{"formula": "zinc-blende SiGe", "sg": "F-43m", "case": "at 4 GPa", "xc": "HSE06@PBE", "theoretical E_gap [eV]": 0.99, "expt.": "Si0.5Ge0.5 (alloy, amorphous): optical gap 1.45 eV (film, hydrogenated a-Si,Ge:H, about 50 at.% Ge, glow discharge, Tauc plot)"}